First-principles data

MnRuIn₂Sn₂ in P42₁2, tetragonal | BEEF-vdW (remark: doubtful: it includes the strain energy of another functional's geometry) | energy of mixing from RuInSn and MnInSn in the P4/mbm structure -30.33 meV/atom
Zr₆AuBi₂ in P31m, trigonal | SG4 | density of states within about 0.4 eV of the Fermi level 0.752 states/eV per atom
LaScNi₂Sn₂ in P3̄m1, trigonal | MACE-MPA-0 (machine-learned potential) | bulk modulus 84 GPa
L12 TiRh₃, magnesium dopant on a rhodium site, substitution level 1/24 | HSE | density of states within about 0.4 eV of the Fermi level 0.568 states/eV per atom
Ca3UO6 in R-3 | HISS | computed widest gap near the Fermi level 5.234 eV | computed gap between filled and empty levels 5.234 eV
Sc₂CuGa₂ in P4/mbm, tetragonal, (100) surface, 6.4-Å-thick slab | r²SCAN | work function 3.42 eV
V₅Ir in Cmmm, orthorhombic, (100) surface, 4.3-Å-thick slab | r²SCAN | surface energy 2.93 J/m2
WMoSe₃Te in P6̄m2, hexagonal, neutral tellurium on the tungsten site, supercell of 48 atoms | DD-RSH-CAM (remark: doubtful: a hybrid seldom loses a moment, so this one has probably kept a false state from its start) | computed widest gap near the Fermi level 0.272 eV | net spin moment of the cell 0.000 μB | largest spin moment on one atom 0.007 μB
ScPd5Si in P4/mmm, neutral Sc interstitial, 28-atom cell, from the pure elements | r2SCAN+SOC (remark: doubtful: it includes the strain energy of another functional's geometry) | formation energy -0.57 eV
Al₅PAs₂Sb₂ in R3m, rhombohedral, neutral copper interstitial, supercell of 40 atoms | revM06 (remark: doubtful) | net spin moment of the cell 0.500 μB | largest spin moment on one atom 0.059 μB
TaVSi in P6̄2m, hexagonal | HSE | volume 14.7 Å³/atom
WMoC in P3̄m1, trigonal, (101̄0) surface, 7.9-Å-thick slab | LDA | work function 3.59 eV
HfTiN₂Se in C2/m, monoclinic | PET-OMat-S (machine-learned potential) | volume 14.2 Å³/atom
W₃GeSi₅ in Fmm2, orthorhombic, niobium dopant on a tungsten site (next to 3 Ge and 7 Si), doped with 8.33% niobium | HSE | density of states within about 0.4 eV of the Fermi level 0.138 states/eV per atom
LiH₃SO in C2/m, monoclinic | HSE06+D3 (remark: doubtful: the cell and its end members may not have kept one structure) | energy of mixing from LiH3O2 and LiH3S2 in the C2/m structure 87.10 meV/atom
KCuH₂ in C2/m, monoclinic, neutral potassium-site vacancy, 32-atom simulation cell, with respect to the elemental phases | GGA-PBEsol | formation energy 1.71 eV